DFT results

1. MgSiO3 (C2/m), (100) surface, 20.8 Å film: HSE06@PBE ionization potential (IP) 7.96 eV
2. thenardite (Na₂SO₄) (Fddd): PBE0 calculated largest E_g near the Fermi energy 7.873 eV, calculated HOMO-LUMO gap 7.873 eV
3. (11-20) ordered Mg₀.₅Zn₀.₅O surface (R-3m), 9.1 Å film: LDA ionization potential (IP) 5.01 eV
4. ordered Hf₀.₇₅Zr₀.₂₅O₂ (P-42m), Y at the Zr position, 1 in 4: PET-OMat-S+D3(BJ) (machine-learned potential) energy of substitution 1.00 eV